Computed values

When C5 N1 Ti6 (010) (space group No. 12) (9.0 Å thick) is calculated with r²SCAN, the work function φ is 4.01 eV. When a neutral Zr interstitial in ZrSn3S8 (space group R-3m) (24-atom cell, from the pure elements) is calculated with PET-MAD-S 1.6 (machine-learned potential), the E_f is -3.96 eV. When a nanosheet of Nb1 Se4 Y1 (space group No. 10) (1L) is calculated with PBE+D3(BJ), the D(E) averaged from about 0.2 eV below to about 0.2 eV above EF is 0.158 states/eV per atom. We ran PBE+D3(BJ) on a nanosheet of F4 V1 (space group No. 14) (1L) and found that its enthalpy of formation is -2.68 eV/atom. When Pt1 Si2 Ti1 (space group No. 31) is calculated with GGA-PBE (remark: doubtful: it includes the strain energy of another functional's geometry), the enthalpy of formation is -0.56 eV/atom. When S(N) (next to 4 Si) in ordered Ge0.5Si2.5N4 (space group No. 166) (substitution level 1/16) is calculated with GGA-PBEsol, the unit-cell parameter a is 5.615 Å, the lattice parameter c is 13.86 Å, the average distance from the dopant site to its 4 nearest neighbors is 2.194 Å and the ΔV/V (per-atom volumes) is 5.131 %. When Al(Ge) (site 2 of 2) in Ge1 Si5 (space group No. 156) (substitution level 1/6) is calculated with GGA-PBE, the unit-cell parameter a is 3.909 Å, the lattice parameter c is 19.13 Å, the average distance from the dopant site to its 4 nearest neighbors is 2.435 Å and the ΔV/V (per-atom volumes) is 0.344 %. We ran PET-MAD-S 1.6 (machine-learned potential) on B2 Mg1 O6 Sr2 (100) (space group No. 12) (3.9 Å thick) and found that its surface energy per unit area is 1.17 J m-2. When a nanosheet of Ge1 S1 Se1 (space group No. 156) (number of layers: 3) is calculated with PBE+D3(BJ) (remark: doubtful), the work function φ is 5.48 eV. We ran GGA-PBEsol on the (010) surface of Sn2Sb2SeTe4 (space group Cm) (6.1 Å film) and found that its average nearest-neighbor distance is 2.797 Å, its film thickness measured between the outermost atomic centers is 3.750 Å and its smallest interatomic separation is 2.698 Å. We ran GGA-PBE on ordered Zr0.5Ti0.5Si2 (110) (space group No. 22) (4.3 Å thick) and found that its average nearest-neighbor distance is 2.476 Å, its film thickness measured between the outermost atomic centers is 3.068 Å and its smallest interatomic separation is 2.398 Å. When β-Co (110) (4.9 Å thick) is calculated with GGA-PBE, the work function φ is 3.40 eV. Experimentally, Co (fcc, Fm-3m) has a work function of 5 eV. When a neutral F vacancy in Cs2CdHgF6 (space group Fm-3m) (30-atom cell, from the pure elements) is calculated with SevenNet-l3i5 (machine-learned potential), the E_f is 2.94 eV. When Bi1 Na1 S1 Se1 (11-20) (space group No. 160) (8.3 Å thick) is calculated with GGA-PBE, the electron affinity (EA) is 3.13 eV. We ran GGA-PBEsol on Ca1 Hf1 Rb2 Se4 (010) (space group No. 12) (4.0 Å thick) and found that its calculated bandgap energy is 2.48 eV. We ran AM05 on a neutral S vacancy (site 2 of 2) in Hf3S4Se2 (space group P-3m1) (36-atom cell, from the pure elements) (remark: doubtful: it includes the strain energy of another functional's geometry) and found that its E_f is 4.27 eV. We ran GGA-PBE on ordered Zr0.5Ti0.5Si (100) (space group No. 31) (3.7 Å thick) and found that its surface energy per unit area is 1.88 J m-2. We ran SevenNet-l3i5 (machine-learned potential) on C1 Hf1 W1 (space group No. 156) and found that its elastic stiffness constant C44 is 88.87 GPa. When Co3 Ir2 (001) (space group No. 71) (19.4 Å thick) is calculated with r²SCAN (remark: doubtful), the work function φ is 4.83 eV. When Vac(C)^× (next to 4 Hf and 2 Ta) in C2 Hf1 Ta1 (space group No. 123) (cell size N_atoms = 32) is calculated with r²SCAN, the D(E) averaged from about 0.4 eV below to about 0.4 eV above EF is 0.254 states/eV per atom. When Cl(N) (site 2 of 2) in C1 N3 Ti4 (space group No. 47) (with 8.33% chlorine) is calculated with LDA, the D(E) averaged from about 0.4 eV below to about 0.4 eV above EF is 0.391 states/eV per atom. When orthorhombic TiNiSi (100) (12.2 Å thick) is calculated with GGA-PBE (remark: doubtful: it includes the strain energy of another functional's geometry), the surface energy per unit area is 2.71 J m-2. We ran GGA-PBE on Mg2CdPI2Cl (space group P4/mmm) and found that its unit-cell parameter a is 5.684 Å and its lattice parameter c is 5.849 Å. We ran GGA-PBEsol on a slab model of the (10-10) surface of C1 Ta2 (approximately 8 Å thick, with V on the outermost Ta sites) and found that its magnetic moment is 0.29 μ_B/atom.